Calculated properties

| crystal | method | remark | electron barrier height [eV] | hole barrier height [eV] |
|---|---|---|---|---|
| Cu2CdSnTe4(101) contacted by TaO2(100) | r²SCAN+rVV10 with HSE06 band edges | this method failed a lab check: a barrier's change between two metals on one substrate | 0.0437 | 0.469 |
| ThOTe(001) contacted by Cu(100) | r²SCAN+rVV10 with HSE06 band edges | this method failed a lab check: a barrier's change between two metals on one substrate | -0.297 | 0.839 |
| InSb(110) contacted by NbAu2(10-11) | r²SCAN+rVV10 with HSE06 band edges | this method failed a lab check: a barrier's change between two metals on one substrate | -0.311 | 0.399 |
| InAlP2(001)/Cr interface | r²SCAN with HSE06 band edges | this method failed a lab check: a barrier's change between two contacts on one III–V crystal; this method failed a lab check: a barrier's change between two nitrides or other such compounds on Si or Ge | 0.965 | 1.27 |